Simulation summary

LDA gives orthorhombic La3Rh2CdGa2 [No. 38] a density of states within about 0.2 eV of the Fermi level of 0.785 states/eV per atom, a shear modulus (Hill average) of 19.64 GPa, a Young's modulus (Hill average) of 54.40 GPa, a Poisson's ratio (Hill average) of 0.385, a longitudinal speed of sound in a polycrystal of 3.592 km/s and a transverse speed of sound in a polycrystal of 1.555 km/s.
HSE06 predicts that orthorhombic V2ZnO [No. 63] has a density of states within about 0.2 eV of the Fermi level of 0.336 states/eV per atom.